NiAl in Pm-3m, randomly distributed Ir_Ni substitutional defects, 2.8 per 100 lattice sites, or 6% of the Ni sites | DFT (PBEsol) | root mean square deviation (RMSD) of atomic positions from the lattice sites: 0.04 Å | maximum principal strain relative to the perfect crystal at equal volume, in any cell, ±2 percentage points: 0.2 %
RuAl in Pm-3m, randomly distributed Ga_Al substitutional defects, 25.0 per 100 lattice sites, or 50% of the Al sites | DFT (PBEsol) | root mean square deviation (RMSD) of atomic positions from the lattice sites: 0.02 Å | maximum principal strain relative to the perfect crystal at equal volume, in any cell, ±2 percentage points: 0.0 %